r2SCAN predicts that Ta2WTi (space group Fm-3m, no. 225) (fixed Ta2WCu cell) (remark: without LO-TO splitting) has a highest phonon wavenumber at q = 0 (without LO–TO splitting) of 246 1/cm. HISS predicts that zinc indium selenide (ZnIn2Se4) (space group P-42m, no. 111) (remark: without LO-TO splitting) has a highest phonon wavenumber at q = 0 (without LO–TO splitting) of 223 1/cm.